formula & case & theory & remark & barrier for the same area of wall without the defect [eV] \\
\hline
polar orthorhombic Pca2₁ Hf0.5Zr0.5O2 with Gd on an Hf site paired with a vacant O site at the 180° domain wall on (010) & opposite sign of tetragonal distortion in the two domains, no polar-layer offset, local Pbca structure, cations layered along [001], defect of charge +1 at fractional coordinates (0, 0, 0) and (0.25, -0.25, 0.25) of the paraelectric parent, 3-coordinated oxygen site, wall area 53 Å² per defect, oxygen crosses the cation plane as the wall moves & PBEsol on r²SCAN+rVV10 geometries & not checked against measurements & 0.729 \\
F in place of O at the head-to-tail 90° domain wall on (101) in tetragonal PbTiO3 & charge +1, defect at (0, 0.5, 0.5) of the non-polar parent's cell, one defect per 89 Å² of wall & r²SCAN on r²SCAN+rVV10 geometries & not checked against measurements; a lower bound & 0.047 \\